Computed values

PBEsol+D3(BJ) run on HgZn3S4 in Cm, (010) surface, 7.7 Å film finished: calculated minimum direct band gap = 2.000 eV